DFT results

r2SCAN predicts that an O atom (bonded to 2 In and 2 Zn; 3.63 Å from the defect) at interstitial H (charge -1; as a hydroxyl; nearest metals Ga at 2.5 Å, In at 2.6 Å, In at 2.8 Å, In at 2.8 Å and In at 3.1 Å) in amorphous InGaZnO4 of low density (5.24 g/cm³) (remark: such values missed their lab check; a learned potential made the glass; metals trap two of the electrons, and in HSE06 such forms are almost never as stable as charge +1) has a quadrupole coupling C_Q of ¹⁷O of -2.12 MHz and a field-gradient asymmetry η of 0.84.
r2SCAN predicts that an O atom (bonded to 3 In and 1 Ga at 1.86 to 2.30 Å) in non-crystalline In-Ga oxide of metal composition In:Ga = 3:1 (melt-quench model no. 2, without defects) (remark: such values missed their lab check; a learned potential made the glass) has a quadrupole coupling C_Q of ¹⁷O of -1.91 MHz and a field-gradient asymmetry η of 0.88.
LAK on r²SCAN geometries predicts that an O atom (bonded to 1 In and 2 Ga at 1.88 to 2.31 Å) in amorphous In-Ga-Zn oxide (In:Ga:Zn = 2:1:2) (defect-free, quenched sample 1) (remark: such values missed their lab check; a learned potential made the glass) has a quadrupole coupling C_Q of ¹⁷O of 4.94 MHz.
r2SCAN gives an O atom (bonded to 2 In and 2 Ga at 1.94 to 2.23 Å) in non-crystalline In-Ga oxide of metal composition In:Ga = 1:1 (melt-quench model no. 3, without defects) (remark: such values missed their lab check; a learned potential made the glass) a quadrupole coupling C_Q of ¹⁷O of 2.35 MHz and a field-gradient asymmetry η of 0.67.
r²SCAN with semicore states predicts that an O atom (bonded to 2 In and 2 Ga at 1.95 to 2.28 Å) in a-In–Ga–Zn–O with cation ratio In:Ga:Zn = 4:1:1 (melt-quench model no. 1, without defects) (remark: such values missed their lab check; a learned potential made the glass) has a quadrupole coupling C_Q of ¹⁷O of 1.96 MHz.
LAK on r²SCAN geometries predicts that an O atom (bonded to 1 In and 3 Zn; 3.49 Å from the defect) at an O vacancy holding one H (charge -1; as H on metal; the missing O was bonded to 1 Ga and 2 Zn; nearest metals Zn at 1.6 Å, Zn at 1.9 Å, Ga at 2.0 Å, Zn at 2.9 Å and Ga at 3.3 Å) in a-In–Ga–Zn–O with cation ratio In:Ga:Zn = 1:1:2 (remark: such values missed their lab check; a learned potential made the glass; it may ionize in a larger cell; metals trap two of the electrons, and in HSE06 such forms are almost never as stable as charge +1) has a quadrupole coupling C_Q of ¹⁷O of -2.86 MHz.
HSE06 on r²SCAN geometries predicts that an O atom (bonded to 1 In and 2 Ga at 1.84 to 2.15 Å) in a-In–Ga–Zn–O with cation ratio In:Ga:Zn = 2:2:1 (melt-quench model no. 1, without defects) (remark: such values missed their lab check; a learned potential made the glass) has a quadrupole coupling C_Q of ¹⁷O of 6.70 MHz.
HSE06 on r²SCAN geometries predicts that an O atom (bonded to 1 In and 2 Zn; to 2 In and 2 Zn without the defect; 2.76 Å from the defect) at interstitial H (charge -1; as a hydroxyl; nearest metals In at 2.7 Å, In at 2.8 Å, In at 2.8 Å, Ga at 2.9 Å and Zn at 3.3 Å) in a-In–Ga–Zn–O with cation ratio In:Ga:Zn = 3:1:2 (remark: such values missed their lab check; a learned potential made the glass; it may ionize in a larger cell; metals trap two of the electrons, and in HSE06 such forms are almost never as stable as charge +1) has a quadrupole coupling C_Q of ¹⁷O of 2.91 MHz.
HSE06 on r²SCAN geometries predicts that an O atom (bonded to 3 Ga; 2.86 Å from the defect) at interstitial H (charge +1; as a hydroxyl; nearest metals Ga at 2.5 Å, Ga at 2.5 Å, Ga at 2.7 Å, Ga at 3.3 Å and Ga at 3.5 Å) in non-crystalline In-Ga oxide of metal composition In:Ga = 1:2 (remark: such values missed their lab check; a learned potential made the glass) has a quadrupole coupling C_Q of ¹⁷O of 5.35 MHz.
r2SCAN predicts that an O atom (bonded to 3 Ga; 3.88 Å from the defect) at interstitial H (charge -1; as H on metal; nearest metals Ga at 1.6 Å, Ga at 2.0 Å, Ga at 2.4 Å, In at 3.1 Å and Ga at 3.2 Å) in amorphous In-Ga oxide (In:Ga = 1:5) (remark: such values missed their lab check; a learned potential made the glass; usually not the lowest form at this charge) has a quadrupole coupling C_Q of ¹⁷O of 3.65 MHz and a field-gradient asymmetry η of 0.75.
LAK on r²SCAN geometries predicts that an O atom (bonded to 2 Ga and 1 Zn at 1.86 to 2.05 Å) in amorphous In-Ga-Zn oxide (In:Ga:Zn = 1:3:6) (defect-free, quenched sample 3) (remark: such values missed their lab check; a learned potential made the glass) has a quadrupole coupling C_Q of ¹⁷O of -4.69 MHz.
r2SCAN predicts that an O atom (neighbours Ga at 1.79 Å (which has 4 O), Zn at 1.92 Å (4 O), In at 2.13 Å (5 O); 2.84 Å from the defect) at an O vacancy holding one H (charge +1; as H on metal; the missing O was bonded to 2 In and 1 Ga; nearest metals In at 2.0 Å, In at 2.1 Å, Ga at 3.0 Å, In at 3.3 Å and Zn at 3.3 Å) in a-In–Ga–Zn–O with cation ratio In:Ga:Zn = 1:2:1 (remark: such values missed their lab check; a learned potential made the glass) has a quadrupole coupling C_Q of ¹⁷O of 5.63 MHz and a field-gradient asymmetry η of 0.21.
HSE06 on r²SCAN geometries gives an O atom (bonded to 1 In and 3 Zn; 3.99 Å from the defect) at interstitial H (charge -1; as a hydroxyl; nearest metals Zn at 2.5 Å, In at 2.6 Å, In at 2.6 Å, Ga at 2.7 Å and Zn at 2.9 Å) in a-In–Ga–Zn–O with cation ratio In:Ga:Zn = 5:1:6 (remark: such values missed their lab check; a learned potential made the glass; it may ionize in a larger cell; metals trap two of the electrons, and in HSE06 such forms are almost never as stable as charge +1) a quadrupole coupling C_Q of ¹⁷O of -2.24 MHz.
r2SCAN predicts that an O atom (bonded to 3 In; 3.20 Å from the defect) at an O vacancy (charge +2; the missing O was bonded to 3 In; nearest metals In at 2.1 Å, In at 2.3 Å, In at 2.5 Å, In at 2.9 Å and In at 3.4 Å) in a-In–Ga–Zn–O with cation ratio In:Ga:Zn = 10:1:1 (remark: such values missed their lab check; a learned potential made the glass) has a quadrupole coupling C_Q of ¹⁷O of 5.84 MHz and a field-gradient asymmetry η of 0.78.
HSE06 on r²SCAN geometries gives an O atom (bonded to 1 In, 1 Ga and 1 Zn at 1.87 to 2.10 Å) in a-In–Ga–Zn–O with cation ratio In:Ga:Zn = 2:1:1 (melt-quench model no. 2, without defects) (remark: such values missed their lab check; a learned potential made the glass) a quadrupole coupling C_Q of ¹⁷O of 4.86 MHz.
HSE06 on r²SCAN geometries gives an O atom (bonded to 1 In and 3 Zn at 1.91 to 2.28 Å) in a-In–Ga–Zn–O with cation ratio In:Ga:Zn = 3:1:1 (melt-quench model no. 1, without defects) (remark: such values missed their lab check; a learned potential made the glass; the sign means little, as η is near 1) a quadrupole coupling C_Q of ¹⁷O of 2.95 MHz.
HSE06 on r²SCAN geometries gives an O atom (bonded to 1 Ga and 3 Zn at 1.88 to 2.18 Å) in amorphous Ga-Zn oxide (Ga:Zn = 1:2) (defect-free, quenched sample 1) (remark: such values missed their lab check; a learned potential made the glass) a quadrupole coupling C_Q of ¹⁷O of -2.46 MHz.
LAK on r²SCAN geometries gives an O atom (bonded to 2 Ga and 1 Zn; 3.11 Å from the defect) at interstitial H (charge -1; as a hydroxyl; nearest metals Ga at 2.5 Å, Zn at 2.5 Å, Ga at 2.6 Å, In at 3.0 Å and Zn at 3.4 Å) in a-In–Ga–Zn–O with cation ratio In:Ga:Zn = 1:3:2 (remark: such values missed their lab check; a learned potential made the glass; metals trap two of the electrons, and in HSE06 such forms are almost never as stable as charge +1) a quadrupole coupling C_Q of ¹⁷O of 4.72 MHz.